formula; symmetry; method; result
rhombohedral TlBa7(BO3)6; R-3, No. 148; r2SCAN; "⟨V_Bader⟩(Tl) 15.9 Å³; ⟨V_Bader⟩(Ba) 24.1 Å³; ⟨V_Bader⟩(B) 1.7 Å³; ⟨V_Bader⟩(O) 16.2 Å³"
monoclinic La4Sn5Si2; P2/m, No. 10; r2SCAN; "plasma energy ħω_p 3.04 eV; square root of the mean-square Fermi velocity 5.29 ×10⁵ m/s; λ × ρ_0 29.9 ×10⁻¹⁶ Ω m²; ħω_p,min 2.25 eV; Drude plasma energy (maximum over directions) 4.05 eV; ρλ along the most favorable axis 18.7 ×10⁻¹⁶ Ω m²"
monoclinic C16H12I2MnN8; C2/c, No. 15; r2SCAN + SOC; "magnetocrystalline anisotropy constant 0.078 MJ/m³; anisotropy energy E_ani 0.23 meV per magnetic atom; spin magnetization 0.12 T"
hexagonal ZrPdAuAl; P6_3mc, No. 186; r2SCAN; "average Zr Bader charge 1.79 e; average Pd Bader charge -1.57 e; average Au Bader charge -1.88 e; average Al Bader charge 1.66 e"